(-101) surface of m-phase (P21/c) HfO2, with water at a chemical potential of -1.5 eV from a free molecule's energy at 0 K, lowest termination found by r2SCAN+rVV10 (remark: not checked against measurements) -> water coverage 5.8 H2O per nm²